At the r²SCAN+rVV10 level, Ag$_{2}$SnTe$_{2}$ in Pm, monoclinic shows a bulk over shear modulus of 3.38, a longitudinal sound speed of 2.50 km/s, a transverse sound speed of 1.15 km/s, a mean sound speed of 1.30 km/s, a Debye temperature of 127 K and a minimum lattice thermal conductivity of 0.29 W/(m K).

According to r²SCAN+U, RbMnF$_{4}$·H$_{2}$O in C2/c, monoclinic has a bulk over shear modulus of 2.03, a longitudinal sound speed of 3.53 km/s, a transverse sound speed of 1.92 km/s, a mean sound speed of 2.15 km/s, a Debye temperature of 274 K and a minimum lattice thermal conductivity of 0.75 W/(m K).

At the r²SCAN level, SrIrCu in Imma, orthorhombic (remark: metallic, and in good metals electrons carry most of the heat) shows a bulk over shear modulus of 2.58, a longitudinal sound speed of 3.94 km/s, a transverse sound speed of 1.99 km/s, a mean sound speed of 2.23 km/s, a Debye temperature of 250 K and a minimum lattice thermal conductivity of 0.63 W/(m K).

According to r²SCAN, Ca4Cu2Al3 in C2/m (remark: metallic, and in good metals electrons carry most of the heat) has a bulk over shear modulus of 1.64, a longitudinal sound speed of 4.78 km/s, a transverse sound speed of 2.77 km/s, a mean sound speed of 3.08 km/s, a Debye temperature of 317 K and a minimum lattice thermal conductivity of 0.69 W/(m K).

At the r²SCAN level, Ca$_{2}$ZnSi$_{2}$ in C2/m, monoclinic (remark: metallic, and in good metals electrons carry most of the heat) shows a bulk over shear modulus of 1.33, a longitudinal sound speed of 6.09 km/s, a transverse sound speed of 3.73 km/s, a mean sound speed of 4.12 km/s, a Debye temperature of 437 K and a minimum lattice thermal conductivity of 0.96 W/(m K).

According to r²SCAN, Y$_{2}$Ge$_{2}$O$_{7}$ (yttrium pyrogermanate) in C2/m, monoclinic has a bulk over shear modulus of 2.64, a longitudinal sound speed of 6.53 km/s, a transverse sound speed of 3.28 km/s, a mean sound speed of 3.68 km/s, a Debye temperature of 453 K and a minimum lattice thermal conductivity of 1.2 W/(m K).

According to r²SCAN, Ni5CuAl2 in I4/mmm (remark: metallic, and in good metals electrons carry most of the heat) has a bulk over shear modulus of 2.09, a longitudinal sound speed of 6.46 km/s, a transverse sound speed of 3.49 km/s, a mean sound speed of 3.90 km/s, a Debye temperature of 521 K and a minimum lattice thermal conductivity of 1.5 W/(m K).

According to r²SCAN+U, CaVF$_{6}$ in P$\bar{1}$, triclinic has a bulk over shear modulus of 0.57, a longitudinal sound speed of 3.13 km/s, a transverse sound speed of 2.27 km/s, a mean sound speed of 2.45 km/s, a Debye temperature of 295 K and a minimum lattice thermal conductivity of 0.70 W/(m K).

At the r²SCAN level, K2Pt in Fm-3m shows a bulk over shear modulus of 2.18, a longitudinal sound speed of 2.55 km/s, a transverse sound speed of 1.36 km/s, a mean sound speed of 1.52 km/s, a Debye temperature of 137 K and a minimum lattice thermal conductivity of 0.27 W/(m K).

At the r²SCAN level, SrCaMgAl in F$\bar{4}$3m, cubic (remark: metallic, and in good metals electrons carry most of the heat) shows a bulk over shear modulus of 1.50, a longitudinal sound speed of 4.80 km/s, a transverse sound speed of 2.85 km/s, a mean sound speed of 3.16 km/s, a Debye temperature of 301 K and a minimum lattice thermal conductivity of 0.60 W/(m K).

According to r²SCAN, Mg$_{16}$Al$_{13}$ in I$\bar{4}$3m, cubic (remark: metallic, and in good metals electrons carry most of the heat) has a bulk over shear modulus of 1.75, a longitudinal sound speed of 6.66 km/s, a transverse sound speed of 3.79 km/s, a mean sound speed of 4.22 km/s, a Debye temperature of 465 K and a minimum lattice thermal conductivity of 1.1 W/(m K).

At the r²SCAN level, BiTi$_{8}$O$_{7}$ in Cmmm, orthorhombic (remark: metallic, and in good metals electrons carry most of the heat) shows a bulk over shear modulus of 1.83, a longitudinal sound speed of 6.98 km/s, a transverse sound speed of 3.92 km/s, a mean sound speed of 4.36 km/s, a Debye temperature of 561 K and a minimum lattice thermal conductivity of 1.5 W/(m K).